Calculated properties

At the DFT (r2SCAN) level, CoNb2Zr [P2_1/m] shows a volume-specific absorption cross-section σ_abs/V of a small sphere in H₂O (400–700 nm) of 11 μm²/μm³ and a volume-specific absorption cross-section σ_abs/V of a small sphere in H₂O (700–1350 nm) of 3.3 μm²/μm³.
At the DFT (r2SCAN) level, AlMoCo2 [P4/mmm] shows a volume-specific absorption cross-section σ_abs/V of a small sphere in H₂O (400–700 nm) of 10 μm²/μm³ and a volume-specific absorption cross-section σ_abs/V of a small sphere in H₂O (700–1350 nm) of 4.1 μm²/μm³.
According to DFT (r2SCAN), ordered Hf0.5Ti0.5Zn3 [P-6m2] has a volume-specific absorption cross-section σ_abs/V of a small sphere in H₂O (400–700 nm) of 14 μm²/μm³ and a volume-specific absorption cross-section σ_abs/V of a small sphere in H₂O (700–1350 nm) of 5.1 μm²/μm³.
According to r2SCAN+rVV10, cubic perovskite HgCsCl3 has a volume-specific absorption cross-section σ_abs/V of a small sphere in H₂O (400–700 nm) of 3.6 μm²/μm³ and a volume-specific absorption cross-section σ_abs/V of a small sphere in H₂O (700–1350 nm) of 0.69 μm²/μm³.
At the DFT (r2SCAN) level, Zn8AuCu4 [I4/mmm] shows a volume-specific absorption cross-section σ_abs/V of a small sphere in H₂O (400–700 nm) of 8.8 μm²/μm³ and a volume-specific absorption cross-section σ_abs/V of a small sphere in H₂O (700–1350 nm) of 2.5 μm²/μm³.
At the DFT (r2SCAN) level, La2RhZn3 [Pmm2] shows a volume-specific absorption cross-section σ_abs/V of a small sphere in H₂O (400–700 nm) of 22 μm²/μm³ and a volume-specific absorption cross-section σ_abs/V of a small sphere in H₂O (700–1350 nm) of 4.4 μm²/μm³.
According to DFT (r2SCAN), SnGaPd6Ba2 [C2/m] has a volume-specific absorption cross-section σ_abs/V of a small sphere in H₂O (400–700 nm) of 19 μm²/μm³ and a volume-specific absorption cross-section σ_abs/V of a small sphere in H₂O (700–1350 nm) of 6.7 μm²/μm³.
According to DFT (r2SCAN), CuIr3Mg4 [I4/mmm] has a volume-specific absorption cross-section σ_abs/V of a small sphere in H₂O (400–700 nm) of 22 μm²/μm³ and a volume-specific absorption cross-section σ_abs/V of a small sphere in H₂O (700–1350 nm) of 4.1 μm²/μm³.
At the DFT (r2SCAN) level, ordered MgIn0.2Ga0.8 [P4/mmm] shows a volume-specific absorption cross-section σ_abs/V of a small sphere in H₂O (400–700 nm) of 11 μm²/μm³ and a volume-specific absorption cross-section σ_abs/V of a small sphere in H₂O (700–1350 nm) of 0.42 μm²/μm³.
According to DFT (r2SCAN), AlPdNiHf [P6_3mc] has a volume-specific absorption cross-section σ_abs/V of a small sphere in H₂O (400–700 nm) of 14 μm²/μm³ and a volume-specific absorption cross-section σ_abs/V of a small sphere in H₂O (700–1350 nm) of 8.0 μm²/μm³.
At the DFT (r2SCAN) level, AgZr2Sc [Cm] shows a volume-specific absorption cross-section σ_abs/V of a small sphere in H₂O (400–700 nm) of 15 μm²/μm³ and a volume-specific absorption cross-section σ_abs/V of a small sphere in H₂O (700–1350 nm) of 4.3 μm²/μm³.
At the DFT (r2SCAN) level, GaCu6Ca12 [Im-3] shows a volume-specific absorption cross-section σ_abs/V of a small sphere in H₂O (400–700 nm) of 37 μm²/μm³ and a volume-specific absorption cross-section σ_abs/V of a small sphere in H₂O (700–1350 nm) of 7.2 μm²/μm³.